Computed values

With MACE-MPA-0 (machine-learned potential), we obtain for tetragonal Cd1 Mg2 O4 Zn1 (space group P4/mmm, no. 123) (biaxially strained by +2% in the (110) plane, cell otherwise fixed) (remark: without LO-TO splitting) a highest zone-center phonon frequency of 501 cm⁻¹.

With MACE-MPA-0 (machine-learned potential), we obtain for monoclinic Ga1 In4 N6 Sc1 (space group C2/m, no. 12) (remark: without LO-TO splitting) a highest zone-center phonon frequency of 550 cm⁻¹.

With r²SCAN+rVV10, we obtain for trigonal Ga1 In1 S2 (space group P-3m1, no. 164) (in the InGaSe2 lattice) (remark: without LO-TO splitting) a highest zone-center phonon frequency of 300 cm⁻¹.

With DFT-PBEsol, we obtain for cubic Ag3 Pt1 (space group Pm-3m, no. 221) (remark: without LO-TO splitting) a highest zone-center phonon frequency of 188 cm⁻¹.

Calculations on rhombohedral Ba1 Hf2 O6 Sr1 (space group R3m, no. 160) with MACE-MPA-0+D3(BJ) (machine-learned potential) (remark: without LO-TO splitting) yield a highest zone-center phonon frequency of 815 cm⁻¹.

Calculations on orthorhombic Co1 Ge1 Ni1 Si1 (space group Pmm2, no. 25) with DFT-PBEsol (remark: without LO-TO splitting) yield a highest zone-center phonon frequency of 359 cm⁻¹.

Calculations on orthorhombic As1 Ga1 In1 N1 (space group I212121, no. 24) with SevenNet-l3i5 (machine-learned potential) (remark: without LO-TO splitting) yield a highest zone-center phonon frequency of 400 cm⁻¹.

With DFT-PBEsol, we obtain for rhombohedral Ge3 Ir4 Si1 (space group R3, no. 146) (remark: without LO-TO splitting) a highest zone-center phonon frequency of 300 cm⁻¹.